Calculated properties

Compound  System  Method  Remark  log10 of the net turnover frequency in s⁻¹ at 150 °C, neglecting competing reactions  log10 of the net turnover frequency in s⁻¹ at 250 °C, neglecting competing reactions  log10 of the net turnover frequency in s⁻¹ at 350 °C, neglecting competing reactions
amorphous SiO2 with 4.1 OH per nm²  reaction O-[C4H12NSi]* + AlMe2(OiPr) → O-AlMe(OiPr)* + [C4H12NSi]Me (AlMe2(OiPr) = isopropoxodimethylaluminium) at a full inhibitor layer of bis(dimethylamino)dimethylsilane (bound by SiMe2(NMe2)2 + H* → SiC4H12N* + C2H7N; 2.1 per nm²), less one molecule per cell,, 1.45 nm² cell, gas at 10 Pa  transition-state theory on rev-vdW-DF2//r2SCAN+rVV10  not checked against measurements; one patch of a glass that a learned potential made; the reference layer relaxed to a lower form; the slab has a lower form; with estimated vibrations  -14.6  -11.2  -9.7